monoclinic ZrO₂, germanium–titanium complex (Ge_Zr–Ti_Zr), charge +1, spin 1/2, about C1 symmetry, nucleus: O with 3 Zr at 2.06 to 2.16 Å, 2.78 Å from the atom with the most spin
functional: DD-PBE0 on HSE06 geometries
remark: a lower, rearranged state exists
¹⁷O isotropic hyperfine coupling constant: -4.55 MHz
uniaxial hyperfine constant b of the oxygen-17 nucleus (A∥ = a + 2b): -5.05 MHz
¹⁷O quadrupole coupling constant: -0.54 MHz
∫(ρ↑ − ρ↓) dV over the atom's Voronoi cell: 0.028 electrons

bixbyite In₂O₃, aluminum–molybdenum complex (Al_In–Mo_In), charge +1, spin 1, on the In site with 6 O at a mean 2.18 Å and the In site with 6 O at a mean 2.19 Å, about C1 symmetry, nucleus: O with 1 Mo at 2.01 Å, 1 Al at 2.15 Å and 2 In at 2.25 to 2.28 Å, 2.01 Å from the atom with the most spin
functional: DD-PBE0 on HSE06 geometries
¹⁷O isotropic hyperfine coupling constant: 1.16 MHz
uniaxial hyperfine constant b of the oxygen-17 nucleus (A∥ = a + 2b): -3.23 MHz
∫(ρ↑ − ρ↓) dV over the atom's Voronoi cell: 0.040 electrons

A-La₂O₃, hafnium–hydrogen complex (Hf_La–Hᵢ), charge -1, spin 1/2, about Cs symmetry, nucleus: O with 4 La at 2.32 to 2.41 Å, 2.41 Å from the atom with the most spin, mean of 2 alike
functional: r2SCAN on HSE06 geometries
remark: a lower, rearranged state exists; the cell is far too small for this state; in a test radical the isotropic part was over 25% off the all-electron value
¹⁷O isotropic hyperfine coupling constant: -4.72 MHz
uniaxial hyperfine constant b of the oxygen-17 nucleus (A∥ = a + 2b): -4.25 MHz

C-type Y₂O₃, yttrium-site iron, charge -2, spin 3/2, on the Y site with 6 O at a mean 2.28 Å, about C1 symmetry, nucleus: O with 1 Fe at 2.14 Å and 3 Y at 2.22 to 2.28 Å, 2.14 Å from the atom with the most spin
functional: PBEsol on HSE06 geometries
¹⁷O isotropic hyperfine coupling constant: -7.08 MHz
uniaxial hyperfine constant b of the oxygen-17 nucleus (A∥ = a + 2b): 1.40 MHz
¹⁷O quadrupole coupling constant: -2.01 MHz
∫(ρ↑ − ρ↓) dV over the atom's Voronoi cell: 0.043 electrons

beta-Ga₂O₃, iron–sulfur complex (Fe_Ga–S_O), charge +2, spin 5/2, on the O site with 3 Ga at a mean 1.91 Å and the Ga site with 6 O at a mean 2.00 Å, about C1 symmetry, nucleus: O with 3 Ga at 1.88 to 2.11 Å and 1 Fe at 1.95 Å, 1.95 Å from the atom with the most spin
functional: DD-PBE0 on HSE06 geometries
¹⁷O isotropic hyperfine coupling constant: -11.7 MHz
uniaxial hyperfine constant b of the oxygen-17 nucleus (A∥ = a + 2b): -3.58 MHz
¹⁷O quadrupole coupling constant: -2.42 MHz
∫(ρ↑ − ρ↓) dV over the atom's Voronoi cell: 0.139 electrons

orthorhombic hafnium oxide HfO₂ (space group Pca2₁, #29), lanthanum–tantalum complex (La_Hf–Ta_Hf), charge -3, spin 1/2, about C1 symmetry, nucleus: O with 2 Hf at 2.03 to 2.09 Å and 1 Ta at 2.09 Å, 2.09 Å from the atom with the most spin
functional: PBEsol on HSE06 geometries
remark: the electron may be partly the host's own
¹⁷O isotropic hyperfine coupling constant: -0.84 MHz
uniaxial hyperfine constant b of the oxygen-17 nucleus (A∥ = a + 2b): -3.80 MHz
¹⁷O quadrupole coupling constant: 2.26 MHz
∫(ρ↑ − ρ↓) dV over the atom's Voronoi cell: 0.040 electrons

rutile GeO₂, germanium-site vanadium, charge -1, spin 1, about D2h symmetry, nucleus: O with 2 Ge at 1.84 Å and 1 V at 1.97 Å, 1.97 Å from the atom with the most spin, mean of 2 alike
functional: r2SCAN on HSE06 geometries
remark: in a test radical the isotropic part was over 25% off the all-electron value
¹⁷O isotropic hyperfine coupling constant: 3.44 MHz
uniaxial hyperfine constant b of the oxygen-17 nucleus (A∥ = a + 2b): 0.91 MHz

α-Al2O3 (space group R-3c), Ga on Al's site next to La on Al's site, charge +2, spin 1, about C1 symmetry, nucleus: O with 2 Al at 1.89 to 1.94 Å, 1 Ga at 1.94 Å, 1 O at 2.17 Å and 1 La at 2.23 Å, 2.17 Å from the atom with the most spin
functional: r2SCAN on HSE06 geometries
remark: in a test radical the isotropic part was over 25% off the all-electron value
¹⁷O isotropic hyperfine coupling constant: -33.8 MHz
uniaxial hyperfine constant b of the oxygen-17 nucleus (A∥ = a + 2b): -23.6 MHz

rutile TiO₂ (space group P4₂/mnm, #136), titanium-site rhenium, charge 0, spin 3/2, about D2h symmetry, nucleus: O with 2 Ti at 1.95 Å and 1 Re at 2.00 Å, 2.0 Å from the atom with the most spin, mean of 4 alike
functional: HSE06
¹⁷O isotropic hyperfine coupling constant: 0.39 MHz
uniaxial hyperfine constant b of the oxygen-17 nucleus (A∥ = a + 2b): 2.35 MHz
∫(ρ↑ − ρ↓) dV over the atom's Voronoi cell: 0.095 electrons
spin-up minus spin-down p occupation in the atom's PAW sphere: 0.036 electrons

ordered Hf₀.₅Zr₀.₅O₂ (space group Pc, #7), lanthanum–tantalum complex (La_Hf–Ta_Hf), polar orthorhombic phase, Hf and Zr in alternate (001) planes, charge -1, spin 1/2, about C1 symmetry, nucleus: O with 1 Ta at 2.09 Å, 2 Zr at 2.13 to 2.26 Å and 1 Hf at 2.27 Å, 2.09 Å from the atom with the most spin
functional: DD-PBE0 on HSE06 geometries
¹⁷O isotropic hyperfine coupling constant: 2.14 MHz
uniaxial hyperfine constant b of the oxygen-17 nucleus (A∥ = a + 2b): -2.44 MHz
¹⁷O quadrupole coupling constant: -1.65 MHz
∫(ρ↑ − ρ↓) dV over the atom's Voronoi cell: 0.025 electrons

low quartz (SiO₂), gallium–phosphorus complex (Ga_Si–P_Si), charge +1, spin 1/2, about C1 symmetry, nucleus: O with 2 Si at 1.59 to 1.64 Å, 2.59 Å from the atom with the most spin
functional: r2SCAN on HSE06 geometries
remark: HSE06, which gave the structure, may spread the hole too far; in a test radical the isotropic part was over 25% off the all-electron value
¹⁷O isotropic hyperfine coupling constant: -3.52 MHz
uniaxial hyperfine constant b of the oxygen-17 nucleus (A∥ = a + 2b): -8.25 MHz

sinoite (Si₂N₂O), boron–oxygen complex (B_Si–O_N), charge +1, spin 1/2, about C1 symmetry, nucleus: O with 2 Si at 1.65 Å, part of the defect, 2.98 Å from the atom with the most spin
functional: HSE06
¹⁷O isotropic hyperfine coupling constant: 0.76 MHz
uniaxial hyperfine constant b of the oxygen-17 nucleus (A∥ = a + 2b): -0.34 MHz
¹⁷O quadrupole coupling constant: -4.72 MHz
EFG asymmetry parameter η: 0.75
∫(ρ↑ − ρ↓) dV over the atom's Voronoi cell: 0.000 electrons

rutile SnO2 (space group P42/mnm), Ca on Sn's site, charge 0, spin 1, about C2v symmetry, nucleus: O with 2 Sn at 2.13 to 2.14 Å and 1 Ca at 2.38 Å, with the most spin, mean of 2 alike
functional: r2SCAN on HSE06 geometries
remark: in a test radical the isotropic part was over 25% off the all-electron value
¹⁷O isotropic hyperfine coupling constant: -46.1 MHz
uniaxial hyperfine constant b of the oxygen-17 nucleus (A∥ = a + 2b): -57.9 MHz

zincite (ZnO), sodium–vacancy complex (Na_Zn–Vac_O), charge 0, spin 1/2, about Cs symmetry, nucleus: O with 4 Zn at 1.93 to 2.01 Å, 4.6 Å from the atom with the most spin
functional: r2SCAN on HSE06 geometries
remark: this charge is never the stable one; in a test radical the isotropic part was over 25% off the all-electron value
¹⁷O isotropic hyperfine coupling constant: -14.1 MHz
uniaxial hyperfine constant b of the oxygen-17 nucleus (A∥ = a + 2b): -3.82 MHz

rock-salt MgO, scandium–titanium complex (Sc_Mg–Ti_Mg), charge 0, spin 3/2, about C2v symmetry, nucleus: O with 5 Mg at 2.07 to 2.11 Å and 1 Ti at 2.23 Å, 2.23 Å from the atom with the most spin, mean of 2 alike
functional: PBEsol on HSE06 geometries
¹⁷O isotropic hyperfine coupling constant: 0.70 MHz
uniaxial hyperfine constant b of the oxygen-17 nucleus (A∥ = a + 2b): 0.71 MHz
¹⁷O quadrupole coupling constant: -0.40 MHz
∫(ρ↑ − ρ↓) dV over the atom's Voronoi cell: 0.039 electrons

ZrSiO4 (space group I41/amd), vacancy of O, charge +1, spin 1/2, about Cs symmetry, nucleus: O with 1 Si at 1.61 Å and 2 Zr at 2.15 to 2.30 Å, 1.61 Å from the atom with the most spin, mean of 2 alike
functional: DD-PBE0 on HSE06 geometries
remark: this charge is never the stable one
¹⁷O isotropic hyperfine coupling constant: -29.4 MHz
uniaxial hyperfine constant b of the oxygen-17 nucleus (A∥ = a + 2b): -9.10 MHz
¹⁷O quadrupole coupling constant: -3.08 MHz
∫(ρ↑ − ρ↓) dV over the atom's Voronoi cell: 0.053 electrons